DFT results

formula	space group	theory	calculated minimum vertical gap between the valence and conduction bands [eV]
TlTaSe3	Pnma	hybrid DFT (HSE06)	0.82
orthorhombic Sn<sub>2</sub>InNa	P2<sub>1</sub>2<sub>1</sub>2<sub>1</sub>, #19	hybrid DFT (HSE06)	0.70